Calculated properties

Crystal & Symmetry & Case & Functional & Result \\
\hline
rhombohedral Pb$_{2}$SeTe & R$\bar{3}$m & (11$\bar{2}$0) slab, 4.5-Å-thick slab & MACE-MPA-0 (machine-learned potential) & surface energy γ 0.16 J m-2 \\
trigonal CdHgTe$_{2}$ & P3m1 & neutral interstitial hydrogen atom (H$_{\mathrm{i}}$), 36-atom simulation cell & PBEsol & maximum change in position of a host atom 0.682 Å \\
SnBiSbTe4 & C2/m & sheet, 2 layers & LDA & valence band maximum below the vacuum level 5.07 eV \\
orthorhombic Pd$_{2}$GeSi & Pmn2$_{1}$ & - & PET-OMAD-S (machine-learned potential) & shear modulus (VRH average) 53.61 GPa; modulus of elasticity (Hill average) 143.4 GPa \\
trigonal TiTaC & P3m1 & (11$\bar{2}$0) slab, 10.7-Å-thick slab & optB88-vdW & WF 3.62 eV \\
rhombohedral MgZn$_{3}$O$_{4}$ & R3m & (11$\bar{2}$0) slab, 4.8-Å-thick slab & r2SCAN & E$_{vac}$ − E$_{CBM}$ 3.58 eV \\
orthorhombic CdZn$_{3}$O$_{4}$ & Amm2 & - & r2SCAN+D3(BJ) & average volume per atom 13.3 Å3/atom \\
TiNbRu2 & - & (110) film, about 9 Å thick, with Pt for the outermost Ru & PBEsol & WF 4.29 eV \\